At the GFN1-xTB (tight binding) level, GeSi2N4 (Cc) shows an electron effective mass of 0.70 electron masses.